Calculations on a (0 1 0)-oriented Cu4Al surface (space group P21/m, #11) (8.3 Å thick layer) with DFT-PBEsol yield a work function of 4.91 eV.